r²SCAN shifted to the HSE06 gap run on Th3PuO8 (space group R-3m) finished: calculated absorption onset relative to the band gap = 0.45 eV, direct absorption edge (α = 10 μm⁻¹) = 3.47 eV, direct-transition absorption coefficient α(589 nm) = 0.00 per μm, η_max of an ideal 0.5 μm thick solar cell (direct transitions only) = 3.9 %
r²SCAN shifted to the HSE06 gap with spin–orbit coupling run on Ag2Bi2S3Cl2 (space group P-1) finished: calculated absorption onset relative to the band gap = 0.22 eV, direct absorption edge (α = 10 μm⁻¹) = 2.89 eV, direct-transition absorption coefficient α(589 nm) = 0.00 per μm, η_max of an ideal 0.5 μm thick solar cell (direct transitions only) = 13.6 %
r²SCAN+U+rVV10 shifted to the HSE06 gap run on Co2NaKBr8 (space group P1, no. 1) finished: calculated absorption onset relative to the band gap = 0.01 eV, direct absorption edge (α = 10 μm⁻¹) = 2.33 eV, direct-transition absorption coefficient α(589 nm) = 1.3 per μm, η_max of an ideal 0.5 μm thick solar cell (direct transitions only) = 20.5 %
r²SCAN+U shifted to the HSE06 gap run on Ti19O30 (space group P1, no. 1) finished: calculated absorption onset relative to the band gap = 0.00 eV, direct absorption edge (α = 10 μm⁻¹) = 1.69 eV, direct-transition absorption coefficient α(589 nm) = 21 per μm, η_max of an ideal 0.5 μm thick solar cell (direct transitions only) = 33.1 %